First-principles data

Crystal & Space group & System & Theory & Remark & Result \\
\hline
HZO & Pc, no. 7 & complex formed by a vacant oxygen site and a gallium dopant on a hafnium site ($\mathrm{Va_{O}}$–$\mathrm{Ga_{Hf}}$), polar orthorhombic phase, Hf and Zr in alternate (001) planes, charge +2, spin 1/2, on the O site with 2 Hf and 1 Zr at a mean 2.11 Å, about C1 symmetry, nucleus: O with 1 Ga at 1.93 Å and 2 Zr at 2.12 to 2.25 Å, 2.64 Å from the atom with the most spin & hybrid DFT (HSE06) & - & ¹⁷O isotropic hyperfine coupling constant -7.46 MHz; ¹⁷O anisotropic HFCC A$_{aniso}$ (A∥ = A$_{iso}$ + 2A_aniso) -7.08 MHz; C$_Q$(¹⁷O) -2.85 MHz; EFG asymmetry (V$_{xx}$ − V$_{yy}$)/V$_{zz}$ 0.30; site spin magnetisation (Voronoi-cell integration) 0.038 electrons; s contribution to the site's PAW-sphere spin magnetisation 0.001 electrons \\
monoclinic hafnium oxide & - & scandium dopant on a hafnium site ($\mathrm{Sc_{Hf}}$), charge +1, spin 1, about C1 symmetry, nucleus: O with 3 Hf at 2.04 to 2.14 Å, 2.71 Å from the atom with the most spin & hybrid DFT (HSE06) & a lower, rearranged state exists & ¹⁷O isotropic hyperfine coupling constant -3.02 MHz; ¹⁷O anisotropic HFCC A$_{aniso}$ (A∥ = A$_{iso}$ + 2A_aniso) -3.31 MHz; C$_Q$(¹⁷O) 0.65 MHz; EFG asymmetry (V$_{xx}$ − V$_{yy}$)/V$_{zz}$ 0.80; site spin magnetisation (Voronoi-cell integration) 0.037 electrons; s contribution to the site's PAW-sphere spin magnetisation 0.001 electrons \\
alpha-alumina & R-3c, no. 167 & rhodium interstitial ($\mathrm{Rh_{i}}$), charge +1, spin 1, about S6 symmetry, nucleus: O with 4 Al at 1.85 to 1.98 Å, 4.66 Å from the atom with the most spin, mean of 6 alike & DD-PBE0 on HSE06 geometries & - & ¹⁷O isotropic hyperfine coupling constant -1.27 MHz; ¹⁷O anisotropic HFCC A$_{aniso}$ (A∥ = A$_{iso}$ + 2A_aniso) -0.27 MHz; C$_Q$(¹⁷O) 2.36 MHz; site spin magnetisation (Voronoi-cell integration) 0.003 electrons \\
monoclinic zirconia & - & bismuth dopant on a zirconium site ($\mathrm{Bi_{Zr}}$), charge 0, spin 1/2, about C1 symmetry, nucleus: O with 2 Zr at 2.05 to 2.14 Å and 1 Bi at 2.13 Å, 2.13 Å from the atom with the most spin & hybrid DFT (HSE06) & this charge is never the stable one & ¹⁷O isotropic hyperfine coupling constant -46.8 MHz; ¹⁷O anisotropic HFCC A$_{aniso}$ (A∥ = A$_{iso}$ + 2A_aniso) -18.4 MHz; C$_Q$(¹⁷O) -4.19 MHz; EFG asymmetry (V$_{xx}$ − V$_{yy}$)/V$_{zz}$ 0.29; site spin magnetisation (Voronoi-cell integration) 0.108 electrons; s contribution to the site's PAW-sphere spin magnetisation 0.006 electrons \\